InCu2Sn4 (space group R-3m, no. 166) was studied in HSE06, where its computed E_g equals 0.00 eV.
Bi2Se3 (space group P2_1/m, no. 11) was studied in SCAN+rVV10, where its computed E_g equals 0.97 eV. When Bi2Se3 (tetradymite, R-3m) is measured, the band gap is 0.27 eV (298 K).
Zn4AuCu (space group P4/mmm, no. 123) was studied in PBEsol, where its computed E_g equals 0.00 eV.
Within HISS+SOC, TlNbO4 (space group P2/c, no. 13) is found to have a computed E_g of 4.27 eV.
Within HSE12+SOC, Mg3Ti2Ru (space group P4/mmm, no. 123) (lattice parameters set to Mg3Sc2Ru values) is found to have a computed E_g of 0.00 eV.
CaCl2 (space group Pbcn) was studied in HSE06, where its computed E_g equals 6.99 eV. In experiments on CaCl2 (Pnnm), the band gap is 10.5 eV (single crystal, XPS and quantum yield).
Al4AsTe3 (space group I4/mmm, no. 139) was studied in HSE06, where its computed E_g equals 0.00 eV.
Cd3SnS3Se (space group R3m) (on the lattice of Pb3SnS3Se) was studied in HSE06, where its computed E_g equals 1.08 eV.
Within PBEsol+DMFT, Zr2NbTaN4 (space group Pmm2, no. 25) is found to have a computed E_g of 0.00 eV.
Within DD-PBE0, Ba3Sr3Se2Te4 (space group C2, no. 5) is found to have a computed E_g of 2.85 eV.
Within HSE06, AlSb (space group P4_2/mnm, no. 136) is found to have a computed E_g of 1.33 eV. In experiments on AlSb (sphalerite, F-43m), the band gap is 1.6 eV (298 K).
HfZrPt2S8 (space group C2/m, no. 12) was studied in rVV10, where its computed E_g equals 0.50 eV.
Within HSE06+SOC, TiPt2S5Se (space group P3m1) is found to have a computed E_g of 0.48 eV.
Within AM05, NiCoO2 (space group R-3m, no. 166) is found to have a computed E_g of 0.00 eV.
Within PBEsol, CaGa2Bi2O7 (space group R32) is found to have a computed E_g of 3.08 eV.
Within HSEsol, PdCd (space group Pm-3m, no. 221) (lattice parameters set to PdIn values) is found to have a computed E_g of 0.00 eV.